Calculated properties

A Tc_Zr center in m-O2Zr (charge -1, spin 1, about C1 symmetry, nucleus: Tc with 6 O at 2.00 to 2.22 Å, part of the defect and with the most spin) was studied in PBEsol on HSE06 geometries (remark: not checked against measurements), where its ⁹⁹Tc nuclear quadrupole coupling constant (NQCC), eQV_zz/h equals -49.1 MHz.
A Ta_Hf-La_Hf pair in o-HfO2 (Pca2_1) (charge +1, spin 1/2, about C1 symmetry, nucleus: Ta with 7 O at 1.93 to 2.24 Å, part of the defect, 5.1 Å from the atom with the most spin) was studied in r2SCAN on HSE06 geometries (remark: transition-metal guests' couplings missed their lab check; a lower, rearranged state exists; the electron may be partly the host's own; the isotropic part lacks core polarization; in a test radical the isotropic part was over 25% off the all-electron value), where its ¹⁸¹Ta anisotropic hyperfine parameter b (A∥ = a + 2b) equals 0.17 MHz.
Si substituting for Al at the Al core of a 90° Shockley partial in AlAs (F-43m) (Burgers vector 1/6⟨112⟩, line along ⟨110⟩, glide plane (111), core structure: glide set, with the double-period reconstruction, one defect per 16.1 Å of line) was studied in r²SCAN, where its distance between silicon and its closest atom in the bulk, charge +1 equals 2.39 Å and its Löwdin charge of Si in the bulk, charge state +1 equals 0.41 e.
A Re_Ta center in rock-salt CTa (Fm-3m) was studied in RPBE (remark: not checked against measurements), where its relaxation volume equals -2.0 Å³, its strain derivative of the formation energy under tensile biaxial strain in the (001) plane equals 65 meV/% and its slope of defect formation energy vs. axial tensile strain, uniaxial stress in the [100] direction equals 28 meV/%.
H interstitial in an amorphous Ga-Zn mixed oxide (Ga:Zn = 2:1 by moles of metal) (structure 1, 168 atoms per cell) was studied in HISS + transition-state theory with r2SCAN prefactors (remark: a learned potential made the glass; the activation energy is too high, to judge by measurements), where its log10 of the diffusion prefactor in cm²/s (charge +1, 100 to 400 °C) equals 0.1.
Within ωB97M-V//ωB97X-D3(BJ), the gas-phase dissociation Cr(CO)5(N2) → Cr(CO)5 + N2 (remark: not checked against measurements) is found to have a 0 K bond dissociation energy of 0.80 eV.
Within r2SCAN+rVV10, a loss peak (mostly the O-H stretch of OH bonded to Ga and Mo) in the infrared difference spectrum (after less before, reacting groups only, field normal to the surface, 20 cm-1 line width) of the step O-MoO2Cl* + H2O → O-MoO2(OH)* + HCl (earlier: MoO2Cl2 binds at O-H and loses Cl as HCl) on OH-terminated amorphous InGaZnO4 (6.9 OH nm⁻²) (1.2 nm² surface cell) (remark: such values missed their lab check in r2SCAN+rVV10; one small patch, and a learned potential made the glass; the product may have lower forms) is found to have a harmonic frequency of 3810 cm-1.
Within HSE06-D3(BJ) on r2SCAN+rVV10 geometries, a bilayer of GaSe-type Ga2SSe (S-Ga-Ga-Se from the bottom) on SnS2 in AbC BccB stacking (stacking notation starts at the bottom, capitals mark anions, common in-plane lattice imposed on the layers) (remark: not checked against measurements) is found to have a potential step (top vacuum minus bottom vacuum) of 228.4 mV.
the dissociation Si3H8* → SiH3SiHSiH3* + H* on the mixed Ru/Si-terminated RuSi(110) surface (CsCl structure) precovered with 6.2 CO per nm² (supercell area of 0.97 nm²) was studied in harmonic transition-state theory on RPBE//rev-vdW-DF2 (remark: the barrier may be too high, as the path starts above the reactants' lowest state), where its log10 γ (reaction probability per gas-phase collision with the surface, no blocking by the layer, 300 °C) equals -17.3.
Within PBEsol ΔSCF on r2SCAN+rVV10 geometries, an N atom (bonded to 2 C and Si) of intact adsorbed SiH3(NEt2) on Ir(111) slab with a p(2×2) array of O adatoms in threefold fcc positions (¼ monolayer) (surface coverage 0.98 nm⁻²) (remark: not checked against measurements; at best metastable, as a reacted form is lower) is found to have a core-level N 1s binding-energy shift (relative to N bonded to 2 C and Si in gaseous SiH3(NEt2), after adding the adsorbate-free surface's work function) of -0.08 eV.
Within r2SCAN molecular dynamics, one impact of a neutral 25 eV Ar atom on bare alpha-Al2O3(0001) (incident along the normal, aimed at a point 0.1 Å from the highest Al atom, on a line that passes 0.10 Å from Al at the top and 1.61 Å from O 0.1 Å below the top, slab at 0 K, depths below the host's highest atom, negative above it) (remark: one trajectory, not a mean) is found to have a projectile depth in the 1.2 fs snapshot of -3.87 Å, a projectile depth in the 7.1 fs snapshot of -3.22 Å, a projectile depth in the 13 fs snapshot of -2.57 Å, a projectile depth in the 18.9 fs snapshot of -1.93 Å, a projectile depth in the 26.3 fs snapshot of -1.29 Å and a projectile depth in the 65.4 fs snapshot of -1.59 Å.
a free-standing (001) film of 6 cation layers cut from monoclinic (P21/c) ZrO2 (2×1 cell, bare, doped with 1 Al for Zr and 1 F for O per 54 Å² cell, dopants in the second cation layer) was studied in r2SCAN on r2SCAN+rVV10 geometries (remark: the same calculation in r2SCAN+rVV10 missed its lab check), where its Al segregation energy with respect to the middle of the slab (negative values favor segregation) equals -0.609 eV per Al.
Within r2SCAN+rVV10, the reaction O-H* + O-SiHMe(OEt)* → (O)2SiHMe* + EtOH (later ligand exchange; following O-H* + SiHMe(OEt)2 → O-SiHMe(OEt)* + EtOH; the grafted Si is bonded to one O of the surface) on a-SiO2 at a surface coverage of 4.1 OH/nm² (cell area 1.45 nm²) (remark: one patch of a glass that a learned potential made; the reference surface relaxed to a lower form) is found to have a newly formed Si–O bond distance in the final state of 1.67 Å and a newly formed H–O bond distance in the final state of 0.97 Å.
A Ca_Ga-Al_Ga pair in beta-Ga2O3 (C2/m) (charge +1, spin 1, on the Ga site with 6 O at a mean 2.00 Å and the Ga site with 6 O at a mean 2.00 Å, about C1 symmetry, nucleus: Al with 6 O at 1.88 to 1.96 Å, part of the defect, 5.24 Å from the atom with the most spin) was studied in HSE, where its ²⁷Al nuclear quadrupole coupling constant (NQCC) equals 3.16 MHz, its EFG asymmetry parameter η equals 0.74, its integrated spin magnetization in the atom's Voronoi volume equals -0.007 electrons, its Ns↑ − Ns↓ in the atom's PAW sphere equals -0.002 electrons, its p contribution to the site's PAW-sphere spin magnetisation equals -0.004 electrons and its d contribution to the site's PAW-sphere spin magnetisation equals -0.002 electrons.
a shorted capacitor of tetragonal (P4mm) BaTiO3 (001) on SrO-ended SrRuO3(001) and under TiN(001) (17 cation planes thick, ending in TiO2, cubic perovskite SrRuO3 and rock-salt TiN strained to fit the film, abrupt single-domain model, polarized away from the top interface, reached by spontaneous reversal from the opposite polarity, planes counted from the interface that the polarization points away from) was studied in r2SCAN+rVV10 (remark: not checked against measurements; the top electrode is strained by up to 6.1%), where its out-of-plane polar cation–anion displacement in cation layer 7 equals 0.15 Å, its out-of-plane polar cation–anion displacement in cation layer 8 equals 0.13 Å, its out-of-plane polar cation–anion displacement in cation layer 9 equals 0.14 Å, its out-of-plane polar cation–anion displacement in cation layer 10 equals 0.13 Å, its out-of-plane polar cation–anion displacement in cation layer 11 equals 0.14 Å and its out-of-plane polar cation–anion displacement in cation layer 12 equals 0.13 Å.
Within PBEsol at r2SCAN's lattice, a B_Si-B_Si pair in 3C-CSi (F-43m) (3C polytype, charge 0, Cs symmetry, local vibrational mode: the 2nd highest of 4, mostly of atoms other than the defect's B and B, in a phonon gap) (remark: its lab check passed, but had no case like this) is found to have a harmonic vibrational frequency of 711 cm-1.
Ge3N4 (P6_3/m) (isostructural with β-Si3N4, [10-10] tensile strain under uniaxial stress conditions) was studied in RPBE, where its tensile stress (true) at 15% extension equals 29.1 GPa, its tensile stress (true) at 17.5% extension equals 31.9 GPa, its tensile stress (true) at 20% extension equals 34.0 GPa, its tensile stress (true) at 21.2% extension equals 34.1 GPa, its tensile stress (true) at 21.9% extension equals 34.0 GPa and its tensile stress (true) at 22.5% extension equals 32.0 GPa.
Within r²SCAN, an Y_Rh center in AlRh (Pm-3m) (chemical-potential range limited by precipitation of the pure elements or by vacancies forming spontaneously, without other compounds as competing phases) (remark: not checked against measurements; may not be converged with the cell's size) is found to have an Y impurity formation energy in the Rh-rich limit, referenced to bulk Y of 3.96 eV and an Y impurity formation energy in the Al-rich limit, referenced to bulk Y of 2.18 eV.
Within r2SCAN+rVV10, a Te_S center in rock-salt PbS is found to have a QTAIM charge of the Te atom with the defect in the 0 charge state of -0.76 e.
Within r²SCAN, substitutional Mo on Si sites at the (113) twin boundary of C54-TiSi2 (A = 0.72 nm² per solute, unit cell set with c > b > a) (remark: not checked against measurements; the fracture surfaces are metastable; may depend strongly on the coverage) is found to have a Rice-Wang ΔW_sep per solute, most favorable free-surface site on either side of the fracture (< 0 embrittling) of 0.65 eV, a Δ(2γ_int), solute at its most stable site on either fracture surface of 0.15 J/m^2 and a FS segregation energy of the solute from a substitutional site in bulk TiSi2, minimum-energy site on either fracture surface (negative = bound) of -1.27 eV.
Within r2SCAN with HSE06 band edges, a Br_N center in ordered Sc0.125Al0.875N (Cm) (atomically ordered alloy, substitution at the 2a Wyckoff site, 4 neighbouring Al atoms, average site–Al distance 1.94 Å) (remark: a further charge may be stable) is found to have a highest thermodynamically stable charge state of 2 e and a lowest stable charge state of 0.00 e.
Ru growth on Ru(0001) by thermal ALD with an EBBDRu/O2/CH3OH pulse sequence (doses: 10 Pa for 2 s then 100 Pa for 10 s then 100 Pa for 10 s, with 5 s purges, PhEt: ethylbenzene) was studied in a mean-field microkinetic model on r2SCAN+rVV10//rev-vdW-DF2 (worse than guessing on published processes) (remark: this model missed its lab check; the precursor already loosens a ligand as it lands; the model has no sink for the precursor's carbon, so any that stays limits growth; self-limited growth), where its net areal density of Ru atoms added per cycle at 300 °C equals 2.0 atoms/nm².
Within HSE, a Sn_In-P_In pair in zinc-blende InP (lowest-energy structure taken separately for each charge) (remark: the pair may not be bound) is found to have a ΔE_form at ε_vol = -1.5% (hydrostatic), q = +2, EF at VBM of -51 meV, a ΔE_form at ε_vol = +1.5% (hydrostatic), q = +2, EF at VBM of 46 meV, an E_f(ε) − E_f(0) for charge state q = +2 with EF at the VBM, biaxial strain ε = -2% in the (001) plane, most favorable orientation of 52 meV, an E_f(ε) − E_f(0) for charge state q = +2 with EF at the VBM, biaxial strain ε = +2% in the (001) plane, most favorable orientation of 267 meV, a ΔE_form (-1% strain, uniaxial stress ∥ [110], q = +2, EF at VBM, most stable orientation) of 55 meV and a ΔE_form (+1% strain, uniaxial stress ∥ [110], q = +2, EF at VBM, most stable orientation) of 30 meV.
Within r2SCAN+rVV10, the band of the rock of CH3 bonded to C (mixed with the twist of CH2 bonded to C and two Rh; scissor of CH2 bonded to C and two Rh; the highest in wavenumber of 3 such; one mode per cell) at the reacting site before the step Et* + H* → C2H6 (earlier: C2H6 dissociates at a bond to H) on uncovered (111) face of rhodium (1.0 nm² surface cell) (remark: not checked against measurements) is found to have an infrared band strength per cell for out-of-plane polarisation of 0.6 km/mol.
Within TASK on r2SCAN geometries, BAs:Mg (F-43m, N_Mg = 5.7×10²⁰ cm⁻³, 1.56% of B sites) (periodically repeated neutral dopants, lattice constants fixed at the undoped r2SCAN values, no SOC) (remark: the same calculation in HSE06 missed its lab check) is found to have an optical effective mass of the undoped host at the same hole concentration in the rigid-band approximation of 0.292 mₑ and an unscreened plasma energy of the undoped host in the rigid-band approximation at the same hole concentration of 1.64 eV.
gaseous MoO2Br2 (name: dibromodioxomolybdenum) was studied in binary-encounter-Bethe (BEB) theory on G0W0 levels//ωB97X-D3(BJ) (remark: not checked against measurements), where its Maxwell-averaged electron ionisation rate coefficient ⟨σv⟩ at Te = 2 eV equals 2.6e-16 m³/s, its Maxwell-averaged electron ionisation rate coefficient ⟨σv⟩ at Te = 3 eV equals 2.6e-15 m³/s, its Maxwell-averaged electron ionisation rate coefficient ⟨σv⟩ at Te = 5 eV equals 1.9e-14 m³/s and its Maxwell-averaged electron ionisation rate coefficient ⟨σv⟩ at Te = 10 eV equals 1e-13 m³/s.
Within HSE, Mg on Al's site next to Zn on Al's site in wurtzite AlN (P63mc) (charge -1, spin 1/2, about Cs symmetry) is found to have a spin population summed over all Al atoms of 0.00 electrons, a spin population summed over all Mg atoms of 0.01 electrons, a spin population summed over all N atoms of 0.94 electrons and a spin population summed over all Zn atoms of 0.05 electrons.
An O atom (in OH; bonded to H, and to 3 Ta of the surface; one of 2 alike) of reacted H2O2 (split into 2 × OH (on Ta)) on uncovered (110) face of tantalum (surface coverage 0.81 nm⁻²) was studied in r2SCAN ΔSCF on r2SCAN+rVV10 geometries (remark: other products may be lower), where its O 1s core-level binding energy relative to EF (calibrated against one experimental peak) equals 532.82 eV.
Within LAK on r2SCAN geometries, an O atom (bonded to 1 In and 3 Ga; 3.86 Å from the defect) at an O vacancy holding two H (charge 0; as two H on metals; the missing O was bonded to 2 In and 1 Ga; nearest metals Ga at 1.9 Å, Ga at 2.7 Å, In at 2.9 Å, Ga at 3.2 Å and In at 3.3 Å) in a-In-Ga-O (cation ratio In:Ga = 1:2) (remark: such values missed their lab check; a learned potential made the glass) is found to have an oxygen-17 quadrupolar coupling C_Q of -2.68 MHz.
Within PBEsol on r2SCAN geometries, Mn on Zr's site in ZrSi2 (Cmcm) (remark: not checked against measurements) is found to have a solution energy of Mn relative to bulk Mn and bulk Zr of 3.00 eV.
Vanadium (V, which isn't a vacancy) on La's site in hexagonal La2O3 (P-3m1) (net spin 1 μB at charge +1 and 2 μB at charge 0) was studied in DD-r2SCAN (remark: from an extrapolated curve; such barriers missed their lab check, and real ones can be far lower), where its classical barrier to electron trapping by the defect in charge state +1, from configuration-coordinate curves equals 0.31 eV.
N diffusion into the Si/Ti-terminated Ti5Si3(0001) surface (nitrogen at 2.1 atoms per nm², moving from its lowest energy minimum at depths up to 2.15 Å to its lowest at depths of 2.15 to 4.3 Å) was studied in RPBE on rescaled rev-vdW-DF2 geometries (remark: not checked against measurements), where its overall barrier height excluding zero-point energy equals 3.18 eV.